First-principles data

zinc oxide (ZnO), C substituting for O (C_O), q = +3, S = 1/2, C displaced into an interstitial-vacancy-like configuration | HSE06 (remark: rough, as an atom is too loosely held to be harmonic) | stretching constant k(C–O) for the nearest O among atoms neighboring C or its starting site 75.0 eV/Å² | stretching constant k(C–Zn) for the nearest Zn among atoms neighboring C or its starting site 5.6 eV/Å² | C–Zn stretching force constant for the 2nd nearest Zn atom among the neighbors of C and of its initial site 1.0 eV/Å² | C–Zn stretching force constant for the 3rd nearest Zn among the neighbors of C and of its initial site -0.5 eV/Å² | longitudinal spring constant between carbon and its 4th nearest zinc atom among the neighbors of its relaxed and initial positions 0.2 eV/Å²